DFT results

Q: What does PBEsol give for Mn₃CoNi₂ [Pmmm] (remark: not the ground state)?
A: The net magnetic moment μ is 0.73 μB/atom.

Task: estimate the r2SCAN result for Cs2RuBr5Cl [I4mm].
Answer: net magnetic moment μ 0.22 μB/atom